Calculated properties

crystal, symmetry, system, method, remark, surface energy γ [J m⁻²], expt.
(100) α-cristobalite SiO₂ surface, P4₃2₁2, d_slab = 7.6 Å, GGA-PBEsol, -, 0.5, SiO2 (amorphous): mean surface energy = 0.27 J/m² (surface enthalpy)
rhombohedral Sb, R-3m, "(11-20) surface, 13.0 Å film", GGA-PBEsol, -, 0.5, -
(112̄0) In₂PAs surface, P3m1, d_slab = 8.4 Å, r²SCAN+D3(BJ), doubtful: it includes the strain energy of another functional's geometry, 0.7, -
(100) NiCo₄Rh₂ surface, Imm2, d_slab = 3.9 Å, GGA-PBE, -, 2.3, -
(100) AlNO₄ surface, P2₁, d_slab = 11.6 Å, DFT-LDA, doubtful: it includes the strain energy of another functional's geometry, -0.5, -
(112̄0) AlIn₂P₂As surface, P3m1, d_slab = 8.3 Å, PET-OMat-S (machine-learned potential), -, 0.6, -
(010) AlGaInAs₃ surface, Imm2, d_slab = 10.4 Å, PET-MAD-S 1.6 (machine-learned potential), -, 0.7, -
hexagonal La2O3, P-3m1, "(0001) surface, 12.1 Å film", GGA-PBE, doubtful: it includes the strain energy of another functional's geometry, 0.6, -
(112̄0) Ga₂NP surface, P3m1, d_slab = 5.3 Å, r2SCAN meta-GGA, doubtful: it includes the strain energy of another functional's geometry, 0.7, -
(110) rock-salt LuS surface, -, d_slab = 5.6 Å, PBE+D3(BJ), -, 1.4, -
(112̄0) AlInP₂ surface, R3m, d_slab = 6.0 Å, GGA-PBE, doubtful: it includes the strain energy of another functional's geometry, 0.7, -
NaMgAs, P4/nmm, "(001) surface, 14.2 Å film", PET-OMAD-S (machine-learned potential), -, 0.3, -
(110) InLi surface, Pm3̄m, d_slab = 9.4 Å, GGA-PBEsol, -, 0.5, -
(112̄0) Ga₅P₄As surface, R3m, d_slab = 7.8 Å, PBE+D3, doubtful: it includes the strain energy of another functional's geometry, 0.9, -
(110) SnZnTi₂ surface, Pmmm, d_slab = 9.5 Å, GGA-PBEsol, -, 1.4, -
(001) Sn₂MgO₅ surface, Cmcm, d_slab = 15.3 Å, MACE-MPA-0 (machine-learned potential), -, 1.6, -